First-principles data

Calculations on an O atom (bonded to 3 In; 3.89 Å from the defect) at interstitial H (charge -1; as H on metal; nearest metals In at 1.9 Å, In at 2.3 Å, In at 2.7 Å, In at 3.2 Å and Ga at 3.4 Å) in amorphous In-Ga-O with In:Ga = 1:1 with r2SCAN meta-GGA (remark: not checked against measurements; a learned potential made the glass; usually not the lowest form at this charge; without the cell's charged background, about 0.2 eV higher per unit of positive charge; with the core hole its sign may differ) yield an initial-state O 1s binding-energy shift (relative to its element's mean in the defect-free film) of -0.29 eV and an initial-state O 1s binding-energy shift (relative to the same atom without the defect) of -0.03 eV.
Calculations on an O atom (bonded to 2 Ga and 1 Zn; 2.62 Å from the defect) at an O vacancy holding two H (charge +2; as one H on metal and a hydroxyl; the missing O was bonded to 1 In and 2 Ga; nearest metals Ga at 1.9 Å, Ga at 2.1 Å, In at 2.3 Å, Zn at 2.9 Å and Zn at 3.1 Å) in amorphous InGaZnO4 with r2SCAN meta-GGA (remark: not checked against measurements; a learned potential made the glass; includes a lasting rearrangement of the glass; without the cell's charged background, about 0.2 eV higher per unit of positive charge; with the core hole its sign may differ) yield an initial-state O 1s binding-energy shift (relative to its element's mean in the defect-free film) of -0.48 eV and an initial-state O 1s binding-energy shift (relative to the same atom without the defect) of -0.17 eV.
Calculations on an O atom (bonded to 3 Ga; 3.78 Å from the defect) at an O vacancy holding one H (charge -1; as H on metal; the missing O was bonded to 2 Ga and 1 Zn; nearest metals Ga at 1.9 Å, Zn at 1.9 Å, Ga at 2.4 Å, Zn at 3.2 Å and Ga at 3.3 Å) in amorphous Ga-Zn oxide (Ga:Zn = 1:1) with r2SCAN meta-GGA (remark: not checked against measurements; a learned potential made the glass; metals trap two of the electrons, and in HSE06 such forms are almost never as stable as charge +1; without the cell's charged background, about 0.2 eV higher per unit of positive charge; with the core hole its sign may differ) yield an initial-state O 1s binding-energy shift (relative to its element's mean in the defect-free film) of 0.33 eV and an initial-state O 1s binding-energy shift (relative to the same atom without the defect) of -0.08 eV.
Calculations on an O atom (bonded to 2 Ga and 1 Zn; 3.75 Å from the defect) at an O vacancy (charge 0; the missing O was bonded to 1 Ga and 2 Zn; nearest metals Ga at 1.5 Å, Zn at 1.6 Å, Zn at 2.0 Å, Ga at 3.1 Å and Zn at 3.6 Å) in amorphous Ga-Zn-O with Ga:Zn = 1:2 with r2SCAN meta-GGA (remark: not checked against measurements; a learned potential made the glass; with the core hole its sign may differ) yield an initial-state O 1s binding-energy shift (relative to its element's mean in the defect-free film) of 0.35 eV and an initial-state O 1s binding-energy shift (relative to the same atom without the defect) of -0.03 eV.
With r2SCAN meta-GGA, we obtain for an O atom (bonded to 3 In and 1 Ga; 3.14 Å from the defect) at interstitial H (charge -1; as a hydroxyl; nearest metals In at 2.4 Å, In at 2.5 Å, In at 2.8 Å, In at 2.9 Å and In at 2.9 Å) in amorphous In-Ga-Zn oxide (In:Ga:Zn = 4:1:1) (remark: not checked against measurements; a learned potential made the glass; it may ionize in a larger cell; metals trap two of the electrons, and in HSE06 such forms are almost never as stable as charge +1; includes a lasting rearrangement of the glass; without the cell's charged background, about 0.2 eV higher per unit of positive charge; with the core hole its sign may differ) an initial-state O 1s binding-energy shift (relative to its element's mean in the defect-free film) of 0.26 eV and an initial-state O 1s binding-energy shift (relative to the same atom without the defect) of -0.07 eV.
With r2SCAN meta-GGA, we obtain for an O atom (bonded to 2 In and 1 Zn; 3.63 Å from the defect) at an O vacancy holding one H (charge -1; as H on metal; the missing O was bonded to 2 In and 1 Zn; nearest metals In at 1.9 Å, Zn at 2.1 Å, In at 2.2 Å, In at 3.2 Å and Zn at 3.6 Å) in amorphous In-Zn-O with In:Zn = 1:1 (remark: not checked against measurements; a learned potential made the glass; the structure isn't a minimum in HSE06; it may ionize in a larger cell; metals trap two of the electrons, and in HSE06 such forms are almost never as stable as charge +1; without the cell's charged background, about 0.2 eV higher per unit of positive charge; with the core hole its sign may differ) an initial-state O 1s binding-energy shift (relative to its element's mean in the defect-free film) of -0.18 eV and an initial-state O 1s binding-energy shift (relative to the same atom without the defect) of 0.00 eV.
With r2SCAN meta-GGA, we obtain for an O atom (bonded to 2 In and 1 Zn; 3.17 Å from the defect) at an O vacancy (charge 0; the missing O was bonded to 1 Ga and 2 Zn; nearest metals Ga at 1.5 Å, Zn at 1.6 Å, Zn at 1.7 Å, Zn at 3.2 Å and Ga at 3.3 Å) in amorphous In-Ga-Zn oxide (In:Ga:Zn = 1:1:2) (remark: not checked against measurements; a learned potential made the glass; with the core hole its sign may differ) an initial-state O 1s binding-energy shift (relative to its element's mean in the defect-free film) of -0.64 eV and an initial-state O 1s binding-energy shift (relative to the same atom without the defect) of 0.01 eV.
Calculations on an O atom (bonded to 1 Ga and 2 Zn; 1.73 Å from the defect) at interstitial H (charge +1; as a hydroxyl; nearest metals Zn at 2.4 Å, Zn at 2.5 Å, Ga at 2.6 Å, In at 2.7 Å and In at 2.8 Å) in amorphous indium gallium zinc oxide with an atomic ratio of In:Ga:Zn = 4:2:3 with r2SCAN meta-GGA (remark: not checked against measurements; a learned potential made the glass; without the cell's charged background, about 0.2 eV higher per unit of positive charge; with the core hole its sign may differ) yield an initial-state O 1s binding-energy shift (relative to its element's mean in the defect-free film) of 0.19 eV and an initial-state O 1s binding-energy shift (relative to the same atom without the defect) of 0.35 eV.
Calculations on an O atom (bonded to 3 In and 1 Zn; 3.17 Å from the defect) at interstitial H (charge -1; as H on metal; nearest metals In at 1.8 Å, In at 2.1 Å, Zn at 2.6 Å, Ga at 3.1 Å and In at 3.2 Å) in amorphous indium gallium zinc oxide with an atomic ratio of In:Ga:Zn = 3:1:2 with r2SCAN meta-GGA (remark: not checked against measurements; a learned potential made the glass; usually not the lowest form at this charge; without the cell's charged background, about 0.2 eV higher per unit of positive charge; with the core hole its sign may differ) yield an initial-state O 1s binding-energy shift (relative to its element's mean in the defect-free film) of 0.26 eV and an initial-state O 1s binding-energy shift (relative to the same atom without the defect) of 0.04 eV.
Calculations on an O atom (neighbours Ga at 1.84 Å (which has 4 O), Ga at 1.90 Å (5 O), Ga at 1.98 Å (6 O)) in amorphous In-Ga-O with In:Ga = 1:5 (undefected host, quenched structure no. 1) with r2SCAN meta-GGA (remark: not checked against measurements; a learned potential made the glass) yield an initial-state O 1s binding-energy shift (relative to its element's mean in the defect-free film) of -0.20 eV.
With r2SCAN meta-GGA, we obtain for an O atom (bonded to 1 In and 2 Ga; 3.43 Å from the defect) at an O vacancy (charge +2; the missing O was bonded to 2 In and 1 Ga; nearest metals In at 2.2 Å, Ga at 2.9 Å, Zn at 3.2 Å, In at 3.4 Å and Ga at 3.8 Å) in amorphous In-Ga-Zn oxide (In:Ga:Zn = 2:1:1) (remark: not checked against measurements; a learned potential made the glass; without the cell's charged background, about 0.2 eV higher per unit of positive charge; with the core hole its sign may differ) an initial-state O 1s binding-energy shift (relative to its element's mean in the defect-free film) of -0.23 eV and an initial-state O 1s binding-energy shift (relative to the same atom without the defect) of 0.09 eV.
With r2SCAN meta-GGA, we obtain for an O atom (bonded to 3 Ga; 3.66 Å from the defect) at an O vacancy holding two H (charge +2; as one H on metal and a hydroxyl; the missing O was bonded to 3 Ga; nearest metals Ga at 1.6 Å, Ga at 2.0 Å, Ga at 2.3 Å, Zn at 3.1 Å and Ga at 3.2 Å) in amorphous Ga-Zn-O with Ga:Zn = 2:1 (remark: not checked against measurements; a learned potential made the glass; without the cell's charged background, about 0.2 eV higher per unit of positive charge; with the core hole its sign may differ) an initial-state O 1s binding-energy shift (relative to its element's mean in the defect-free film) of 0.60 eV and an initial-state O 1s binding-energy shift (relative to the same atom without the defect) of 0.28 eV.
Calculations on an O atom (bonded to 3 Ga; 3.44 Å from the defect) at an O vacancy (charge 0; the missing O was bonded to 3 Ga; nearest metals Ga at 1.5 Å, Ga at 1.6 Å, Ga at 2.2 Å, Ga at 3.4 Å and Ga at 3.5 Å) in a-Ga2O3 with r2SCAN meta-GGA (remark: not checked against measurements; a learned potential made the glass; with the core hole its sign may differ) yield an initial-state O 1s binding-energy shift (relative to its element's mean in the defect-free film) of 0.15 eV and an initial-state O 1s binding-energy shift (relative to the same atom without the defect) of 0.02 eV.
With r2SCAN meta-GGA, we obtain for an O atom (bonded to 2 In, 1 Ga and 1 Zn; 3.06 Å from the defect) at an O vacancy (charge +2; the missing O was bonded to 1 In, 1 Ga and 2 Zn; nearest metals Zn at 2.1 Å, Zn at 2.1 Å, In at 2.4 Å, Ga at 2.6 Å and In at 3.0 Å) in amorphous In-Ga-Zn oxide (In:Ga:Zn = 2:1:3) (remark: not checked against measurements; a learned potential made the glass; without the cell's charged background, about 0.2 eV higher per unit of positive charge; with the core hole its sign may differ) an initial-state O 1s binding-energy shift (relative to its element's mean in the defect-free film) of -0.03 eV and an initial-state O 1s binding-energy shift (relative to the same atom without the defect) of -0.07 eV.
Calculations on an O atom (bonded to 2 Ga and 2 Zn; 2.60 Å from the defect) at an O vacancy holding one H (charge -1; as H on metal; the missing O was bonded to 1 In, 1 Ga and 2 Zn; nearest metals Zn at 1.6 Å, In at 1.6 Å, Zn at 2.1 Å, Zn at 2.4 Å and Ga at 2.9 Å) in amorphous In-Ga-Zn oxide (In:Ga:Zn = 1:1:4) with r2SCAN meta-GGA (remark: not checked against measurements; a learned potential made the glass; it may ionize in a larger cell; metals trap two of the electrons, and in HSE06 such forms are almost never as stable as charge +1; without the cell's charged background, about 0.2 eV higher per unit of positive charge; with the core hole its sign may differ) yield an initial-state O 1s binding-energy shift (relative to its element's mean in the defect-free film) of 1.18 eV and an initial-state O 1s binding-energy shift (relative to the same atom without the defect) of -0.13 eV.
With r2SCAN meta-GGA, we obtain for an O atom (bonded to 2 In and 1 Ga; 1.73 Å from the defect) at an O vacancy holding two H (charge +2; as one H on metal and a hydroxyl; the missing O was bonded to 2 In and 1 Zn; nearest metals In at 2.0 Å, In at 2.1 Å, Zn at 2.3 Å, In at 3.2 Å and Zn at 3.3 Å) in amorphous indium gallium zinc oxide with an atomic ratio of In:Ga:Zn = 5:1:3 (remark: not checked against measurements; a learned potential made the glass; without the cell's charged background, about 0.2 eV higher per unit of positive charge; with the core hole its sign may differ) an initial-state O 1s binding-energy shift (relative to its element's mean in the defect-free film) of 0.29 eV and an initial-state O 1s binding-energy shift (relative to the same atom without the defect) of 0.45 eV.
With r2SCAN meta-GGA, we obtain for an O atom (bonded to 5 Zn; to 4 Zn without the defect; 2.64 Å from the defect) at an O vacancy (charge 0; the missing O was bonded to 1 In and 3 Zn; nearest metals Zn at 1.7 Å, In at 1.9 Å, Zn at 1.9 Å, Zn at 2.2 Å and Zn at 3.0 Å) in amorphous In-Zn-O with In:Zn = 1:3 (remark: not checked against measurements; a learned potential made the glass; it may ionize in a larger cell; with the core hole its sign may differ) an initial-state O 1s binding-energy shift (relative to its element's mean in the defect-free film) of 0.07 eV and an initial-state O 1s binding-energy shift (relative to the same atom without the defect) of 0.05 eV.
Calculations on the model's only O atom bonded to four Zn in the amorphous In3GaZn2O8 in a stack of non-crystalline HfO2 layer over a non-crystalline In3GaZn2O8 underlayer with PBEsol on HSE06 geometries (remark: atoms' shifts narrowly missed their lab check; one small model of the interface) yield an initial-state O 1s binding-energy shift (relative to the mean line inside the amorphous In3GaZn2O8) of 0.35 eV.
With r2SCAN meta-GGA, we obtain for an O atom (bonded to 1 Ga and 2 Zn; 3.27 Å from the defect) at an O vacancy holding one H (charge -1; as H on metal; the missing O was bonded to 1 In, 1 Ga and 1 Zn; nearest metals Zn at 1.5 Å, Ga at 1.6 Å, In at 2.4 Å, Ga at 3.1 Å and Zn at 3.3 Å) in amorphous indium gallium zinc oxide with an atomic ratio of In:Ga:Zn = 1:3:2 (remark: not checked against measurements; a learned potential made the glass; the structure isn't a minimum in HSE06; metals trap two of the electrons, and in HSE06 such forms are almost never as stable as charge +1; without the cell's charged background, about 0.2 eV higher per unit of positive charge; with the core hole its sign may differ) an initial-state O 1s binding-energy shift (relative to its element's mean in the defect-free film) of -0.21 eV and an initial-state O 1s binding-energy shift (relative to the same atom without the defect) of -0.02 eV.
With r2SCAN meta-GGA, we obtain for an O atom (neighbours In at 2.08 Å (which has 4 O), Zn at 2.09 Å (5 O), In at 2.11 Å (5 O), In at 2.52 Å (6 O)) in amorphous indium gallium zinc oxide with an atomic ratio of In:Ga:Zn = 10:1:1 (undefected host, quenched structure no. 3) (remark: not checked against measurements; a learned potential made the glass) an initial-state O 1s binding-energy shift (relative to its element's mean in the defect-free film) of 0.17 eV.
Calculations on an O atom (bonded to 3 Zn; 2.74 Å from the defect) at an O vacancy holding one H (charge -1; as H on metal; the missing O was bonded to 1 Ga and 3 Zn; nearest metals Ga at 1.7 Å, Zn at 2.0 Å, Zn at 2.7 Å, Zn at 3.1 Å and Zn at 3.2 Å) in amorphous indium gallium zinc oxide with an atomic ratio of In:Ga:Zn = 1:3:6 with r2SCAN meta-GGA (remark: not checked against measurements; a learned potential made the glass; it may ionize in a larger cell; metals trap two of the electrons, and in HSE06 such forms are almost never as stable as charge +1; without the cell's charged background, about 0.2 eV higher per unit of positive charge; with the core hole its sign may differ) yield an initial-state O 1s binding-energy shift (relative to its element's mean in the defect-free film) of -0.27 eV and an initial-state O 1s binding-energy shift (relative to the same atom without the defect) of 0.05 eV.
With r2SCAN meta-GGA, we obtain for an O atom (bonded to 1 In and 2 Ga; 2.89 Å from the defect) at interstitial H (charge -1; as H on metal; nearest metals Ga at 1.8 Å, In at 1.8 Å, In at 2.9 Å, Ga at 3.0 Å and Ga at 3.3 Å) in amorphous In-Ga-O with In:Ga = 2:1 (remark: not checked against measurements; a learned potential made the glass; usually not the lowest form at this charge; without the cell's charged background, about 0.2 eV higher per unit of positive charge; with the core hole its sign may differ) an initial-state O 1s binding-energy shift (relative to its element's mean in the defect-free film) of -0.05 eV and an initial-state O 1s binding-energy shift (relative to the same atom without the defect) of 0.06 eV.
Calculations on an O atom (bonded to 2 In and 1 Ga; 2.47 Å from the defect) at an O vacancy holding one H (charge -1; as H on metal; the missing O was bonded to 3 In; nearest metals In at 1.9 Å, In at 2.2 Å, In at 2.4 Å, In at 2.5 Å and Ga at 3.6 Å) in amorphous indium gallium zinc oxide with an atomic ratio of In:Ga:Zn = 5:1:6 with r2SCAN meta-GGA (remark: not checked against measurements; a learned potential made the glass; it may ionize in a larger cell; metals trap two of the electrons, and in HSE06 such forms are almost never as stable as charge +1; includes a lasting rearrangement of the glass; without the cell's charged background, about 0.2 eV higher per unit of positive charge; with the core hole its sign may differ) yield an initial-state O 1s binding-energy shift (relative to its element's mean in the defect-free film) of -0.18 eV and an initial-state O 1s binding-energy shift (relative to the same atom without the defect) of 0.08 eV.
Calculations on the model's only O atom bonded to two W and one Hf in the monoclinic HfO2(010) in a stack of W(110)/m-HfO2(010)/W(110) stack with 5.6 extra O atoms per nm² with PBEsol on r²SCAN geometries (remark: atoms' shifts narrowly missed their lab check; one small model of the interface; the shift's zero is unsure by a few tenths of an eV) yield an initial-state O 1s binding-energy shift (relative to the mean line 3 to 5.5 Å from the metal in the monoclinic HfO2(010)) of 0.60 eV.